Simulation summary

P replacing one Si atom near the interface of the HfSiO4/Si(001) stack after H addition (3.2 Å into the Si from interface 1, the upper (001) face of Si against HfSiO4) was studied in HISS (remark: one site in one model; its depth differs with its charge; the same calculation in HSE06 missed its lab check), where its transition level above valence band of Si (+2/0) equals 0.90 eV.
H interstitial near the interfaces of Hf0.5Zr0.5O2 on SiO2 on Si(001) (0.6 Å into the amorphous SiO2 from interface 2, the first interface of SiO2 with Hf0.5Zr0.5O2, bonded to 1 O at charge +1, bonded to 1 Hf at charge -1) was studied in TASK (remark: one site in one model; its depth differs with its charge; the same calculation in HSE06 missed its lab check), where its transition level above valence band of Si (+1/-1) equals 0.04 eV.
A Si dangling bond (backed by three Si, a centre of the Pb family) with added O near the interface of SiO2 on Si(001) (model 3) (0.9 Å into the Si from interface 1) was studied in DFT-HSE06 (remark: one site in one model; a lower structure may be missing; the passivant also bonds to other atoms; includes a wider rearrangement of the stack; its rebonding leaves an atom further out short of a bond; this method missed its lab check), where its transition level above valence band of Si (+1/0) equals 0.31 eV.
Within HISS, Ti replacing one Si atom near the interface of the Si4O5N2/Si(001) stack after H addition (3.1 Å into the Si from interface 1) (remark: one site in one model; one charge is only metastable; the passivant doesn't stay bonded at the defect; includes a wider rearrangement of the stack; not checked against measurements) is found to have a transition level above valence band of Si (+1/0) of -0.05 eV.
a Si vacancy defect near the (001) Si/Si3N4 interface (1.2 Å into the Si from interface 1, at a site bonded to 2 N + 2 Si) was studied in DFT-r2SCAN (remark: one site in one model; the defect moves or rebonds away from this site; includes a wider rearrangement of the stack; its rebonding leaves an atom further out short of a bond; the same calculation in HSE06 missed its lab check), where its transition level above valence band of Si (0/-1) equals 0.65 eV.
interstitial O near the interface of HfO2 on Si(001) (0.7 Å into the Si from interface 1, the upper (001) face of Si against HfO2, bonded to 2 Hf + 1 Si at charge 0, bonded to 3 Hf at charge -2) was studied in DFT-r2SCAN (remark: one site in one model; a metastable level in HSE06; includes a wider rearrangement of the stack; its rebonding leaves an atom further out short of a bond; not converged with the cell's size; its depth differs with its charge; the same calculation in HSE06 missed its lab check), where its transition level above valence band of Si (-1/-2) equals 0.22 eV.